At the HSE06 level, HfSi2C3 (Imm2, #44) shows an enthalpy of formation of -0.12 eV/atom.
At the SOGGA level, Y4SiAs2Se (I-4m2, #119) (remark: doubtful: it includes the strain energy of another functional's geometry) shows an enthalpy of formation of -1.45 eV/atom.
At the WC level, Pd8Sn3Pb (Pm) (remark: doubtful: it includes the strain energy of another functional's geometry) shows an enthalpy of formation of -0.44 eV/atom.
At the r²SCAN level, ordered Hf0.25Zr0.25Ti0.5O2 (P2, #3) shows an enthalpy of formation of -3.60 eV/atom.
At the LDA level, SnHgSe2 (R3m, #160) (remark: doubtful: it includes the strain energy of another functional's geometry) shows an enthalpy of formation of -0.16 eV/atom.
At the vdW-DF3-opt1 level, Ca2LaRh (Cmcm) (remark: doubtful: it includes the strain energy of another functional's geometry) shows an enthalpy of formation of -0.38 eV/atom.
At the SevenNet-0 (machine-learned potential) level, Ta6Nb (R-3, #148) shows an enthalpy of formation of -0.01 eV/atom.
According to rev-vdW-DF2, In2AlGa3Se6 (Cm, #8) has an enthalpy of formation of -0.54 eV/atom.
According to OFR2, V2AuS4 (Imm2, #44) (remark: doubtful: it includes the strain energy of another functional's geometry) has an enthalpy of formation of -0.88 eV/atom.
According to LDA, Ta3S5 (P1, #1) (remark: doubtful: it includes the strain energy of another functional's geometry) has an enthalpy of formation of -1.29 eV/atom.
At the rev-vdW-DF2 level, ordered Al0.5Ga1.5Te5 (Cm, #8) shows an enthalpy of formation of -0.24 eV/atom.
According to r2SCAN+SOC, Nb2PtAl3 (P63/mmc, #194) (remark: doubtful: it includes the strain energy of another functional's geometry) has an enthalpy of formation of -0.77 eV/atom.
At the GGA-PBEsol level, SrRhZn (P4/nmm, #129) shows an enthalpy of formation of -0.34 eV/atom.
According to r2SCAN+rVV10, a 2D slab of SnAt2 (P63mc, #186) (1L) has an enthalpy of formation of -0.55 eV/atom.
At the r2SCAN+SOC level, ZrNb2N (P4/nmm) (remark: doubtful: it includes the strain energy of another functional's geometry) shows an enthalpy of formation of -0.93 eV/atom.
At the HSE06 level, InGaAl3Sb5 (Cm) shows an enthalpy of formation of -0.26 eV/atom.